First-principles data

Crystal & Space group & System & Method & Remark & Result \\
\hline
trigonal Ti2Si3C5 & P3m1, trigonal & - & PBEsol & - & energy of formation -0.16 eV/atom \\
trigonal NbWSSe3 & P3m1, trigonal & (0001) in-plane biaxial strain of +0.8% & GFN1-xTB (tight binding) & doubtful: it relaxed to a cell whose proportions differ from the given one's by over 8% & calculated band gap 0.00 eV \\
cubic LiCa4Ga3N6 & Im-3m, cubic & - & r2SCAN & - & energy of formation -0.47 eV/atom \\
1T-NbSe2 & P-3m1 & +5.4% shear strain between [11-20] and [0001] & r2SCAN+D3(BJ) & - & density of states within about 0.2 eV of the Fermi level 0.599 states/eV per atom; mean Fermi velocity 4.553 10⁵ m/s; energy relative to the unstrained cell 3.503 meV/atom; shear stress 0.904 GPa \\
orthorhombic Cd5Hg2S6Se & Imm2, orthorhombic & uniaxially strained by -2% along [100] & vdW-DF-C09 & - & calculated smallest direct gap 0.297 eV \\
monoclinic In2Sb2Te5Se & Pm, monoclinic & - & PET-MAD-S 1.6 (machine-learned potential) & doubtful: it includes the strain energy of another functional's geometry & energy of formation -0.30 eV/atom \\
tetragonal NiRu & P4/mmm, tetragonal & - & TPSS & - & density of states within about 0.2 eV of the Fermi level 1.293 states/eV per atom; mean Fermi velocity 3.903 10⁵ m/s \\
tetragonal Ti3WZn2 & P4/mmm, tetragonal & - & PBEsol & - & volume 15.3 Å³/atom \\
tetragonal Mg5OSe4 & I-4m2, tetragonal & - & MACE-MPA-0+D3(BJ) (machine-learned potential) & - & energy of formation -1.46 eV/atom \\
orthorhombic HfZr4 & Immm, orthorhombic & (010) in-plane biaxial strain of +1% & r2SCAN & - & calculated band gap 0.00 eV \\
Y3Se2SF3 & R32 & - & r2SCAN+D3(BJ) & - & hole mass (harmonic mean over directions) 0.563 m_e; highest zone-centre vibration of the computed cell 372.5 cm⁻¹ \\
monoclinic Ca2Ti2SnO8 & C2/m, monoclinic & - & Hartree-Fock & - & shear modulus (Hill average) 67.05 GPa; Young's modulus (Hill average) 174.5 GPa; Poisson's ratio (Hill average) 0.301; longitudinal speed of sound in a polycrystal 7.545 km/s; transverse speed of sound in a polycrystal 4.024 km/s; elastic Debye temperature 568.7 K \\
MnZn3Te4 & P-42m & +1.6% biaxial strain in the (110) plane, other dimensions held & HSE06 & - & highest zone-centre vibration of the computed cell 201.9 cm⁻¹; largest spin moment on one atom 4.631 μB; energy relative to the unstrained cell 4.931 meV/atom; mean in-plane stress, positive in tension 1.592 GPa \\
orthorhombic VBiTe & Pmn2_1, orthorhombic & - & r2SCAN+rVV10 & not the ground state & net moment 0.80 μB/atom \\
tetragonal LiCuSc2Se4 & I-42m, tetragonal & - & r2SCAN & - & volume 25.2 Å³/atom \\
Be2PbZnTe4 & P3m1 & - & r2SCAN+D3(BJ) & - & mean electron mass 0.58 m_e \\